Calculated properties

Task: estimate the r²SCAN result for Nb2MoO8 (space group Cm) (spin polarisation off).
Answer: volume 14.0 Å³ per atom

Q: What does r²SCAN give for CaIrGe3 (space group I4mm)?
A: The formation energy is -0.54 eV per atom.

Task: estimate the r²SCAN result for LiMn2AsS (space group P4/nmm).
Answer: largest atomic moment 3.97 μB, magnetisation 0.00 T and lead of parallel spins over the best other order -416 meV per magnetic atom

Q: What does r2SCAN+rVV10 give for NaMnHS (space group Cc)?
A: The largest atomic moment is 3.44 μB, the magnetisation is 0.00 T and the lead of parallel spins over the best other order is -173.5 meV per magnetic atom.

Task: estimate the r²SCAN result for U4Re7Si6 (space group Im-3m).
Answer: largest atomic moment 0.75 μB, magnetisation 0.10 T, size of the spin polarisation at Fermi level 40 % and lead of parallel spins over the best other order 30 meV per magnetic atom

Q: What does GGA-PBE give for Rb4Mn3Cl12 (space group Cmmm)?
A: The formation energy is -1.50 eV per atom.

Task: estimate the r2SCAN+rVV10 result for Cs2TlBiSb2 (space group R3m).
Answer: volume 38.7 Å³ per atom

Task: estimate the rev-vdW-DF2 result for Ti2PtH2 (space group I4/mmm).
Answer: density 9.42 g/cm³, energy above competing phases 34 meV/atom and states at Fermi level 0.85 per eV per atom